Computed values

crystal	space group	experiment	theory	Abbe number from the HSE06 band structure	electronic dielectric constant ε∞ (HSE06, IPA)	α at 193 nm based on the HSE06 electronic structure [per μm]
MoO3	Pmc21	MoO3 (Pnma): electronic permittivity = 5.7	HSE06 with independent particles	16.5	5.13	135.10
manganese selenate	Cmcm	-	HSE06 with independent particles	41.5	3.03	13.98